[ωB97M-V/SMD//B3LYP-D4] first transition state in the aqueous cleavage of the Ga-O bond of Ga(OH)2(H2O)-OSi(OH)3 (a cluster model of a silicate of Ga) by HF with H3O⁺, 3 further explicit waters, etchant at 1 mol/L, its parts already together, a path on which the metal first binds the new group; at this point: Ga-F forms and H transfer: Ga-O Wiberg bond order (bond to the leaving group) = 0.65, intrinsic atomic orbital charge on the central Ga = 1.41 e, intrinsic atomic orbital charge on the leaving O = -1.01 e, Ga-F Wiberg bond order (forming bond) = 0.07
[PBE0-D3(BJ)//ωB97X-D3(BJ)] FeH(CO)₄⁻ formation by electron attachment to gas-phase FeH₂(CO)₄ with loss of a neutral hydrogen atom (remark: not checked against measurements; the double hybrid and the other functionals disagree): thermochemical threshold energy at 0 K = 0.15 eV
[HSE06 (relaxed in HSE06)] single Cl-for-O substitution in an amorphous InGaZnO₄ model obtained by cooling at 3 K ps⁻¹, site-averaged, EF at the CBM, relative to ½Cl₂ and ½O₂ (remark: a learned potential made the glass; not checked against measurements): formation energy (charge +1) = 1.88 eV
[DD-r²SCAN] m-hafnium oxide, oxygen vacancy defect complexed with silicon replacing hafnium (Vac_O–Si_Hf), lowest formation energy configuration for each q (remark: not checked against measurements): relaxation volume (charge 0) = 2.8 Å³, slope of the formation energy with tensile biaxial strain in the (001) plane (charge 0) = 33 meV/%, slope of the formation energy with tensile strain under uniaxial stress along [100] (charge 0) = 8 meV/%